Computed values

We ran DFT-PBEsol on V3CN2 (Immm) (remark: doubtful) and found that its polarization-averaged intraband plasma energy is 6.151 eV and its ρ0λ averaged over transport directions is 5.823 10⁻¹⁶ Ω m².
We ran DFT-PBEsol on Ni4ScMg (F-43m) and found that its polarization-averaged intraband plasma energy is 3.785 eV, its ρ0λ averaged over transport directions is 11.73 10⁻¹⁶ Ω m², its polycrystalline Poisson's ratio ν (Hill average) is 0.286, its aggregate compressional wave velocity VP is 6.228 km s⁻¹, its transverse elastic wave velocity in the polycrystal is 3.408 km s⁻¹ and its Debye temperature from elastic constants is 482.8 K.
When ZnLaSn (I4/mmm) is calculated with DFT-r2SCAN, the polarization-averaged intraband plasma energy is 2.868 eV, the ab-plane unscreened plasma frequency is 3.079 eV, the c-axis Drude plasma frequency is 2.391 eV, the ρ0λ averaged over transport directions is 26.31 10⁻¹⁶ Ω m², the basal-plane ρλ is 24.65 10⁻¹⁶ Ω m² and the (ρλ)_c is 30.41 10⁻¹⁶ Ω m².
We ran DFT-PBEsol on NbTiSb (P4/nmm) and found that its polarization-averaged intraband plasma energy is 3.914 eV, its ab-plane unscreened plasma frequency is 4.498 eV, its c-axis Drude plasma frequency is 2.344 eV, its ρ0λ averaged over transport directions is 12.44 10⁻¹⁶ Ω m², its basal-plane ρλ is 9.482 10⁻¹⁶ Ω m² and its (ρλ)_c is 33.01 10⁻¹⁶ Ω m².
When unstrained RuO2 (P42/mnm) is measured, the plasma energy is 5.22 eV (Drude term of Drude-Lorentz fit, bulk). When RuO2 (P42/mnm) (+3.6% shear strain between [110] and [001]) is calculated with DFT-r2SCAN, the polarization-averaged intraband plasma energy is 3.447 eV, the ρ0λ averaged over transport directions is 13.64 10⁻¹⁶ Ω m², the E_strained − E_unstrained is 5.142 meV per atom and the σ_shear is 4.405 GPa.
We ran DFT-PBEsol on La2Pd2Ge (Immm) (remark: doubtful) and found that its polarization-averaged intraband plasma energy is 2.689 eV.
We ran DFT-r2SCAN on AuPtNb2 (P4/mmm) (lattice fixed to that of Nb2PtNi) and found that its polarization-averaged intraband plasma energy is 6.555 eV, its ab-plane unscreened plasma frequency is 6.907 eV, its c-axis Drude plasma frequency is 5.787 eV, its ρ0λ averaged over transport directions is 8.091 10⁻¹⁶ Ω m², its basal-plane ρλ is 7.226 10⁻¹⁶ Ω m² and its (ρλ)_c is 10.64 10⁻¹⁶ Ω m².
We ran r2SCAN+rVV10 on ZnGe2 (Fm-3m) and found that its polarization-averaged intraband plasma energy is 9.136 eV and its ρ0λ averaged over transport directions is 8.617 10⁻¹⁶ Ω m².